Q: What does DFT-PBEsol give for the band of the O-H stretch of weakly hydrogen-bonded OH bonded to Si (the higher in wavenumber of 2 such; 2 modes per cell) at the reacting site before the step O-H* + SiMe3(OEt) → O-SiMe2(OEt)* + CH4 on hydroxylated α-cristobalite SiO2(101) (single silanols, 4.9 OH/nm²) (1.6 nm² cell) (remark: not checked against measurements)?
A: The IR band intensity per simulation cell (electric field along the surface normal) is 2.6 km/mol.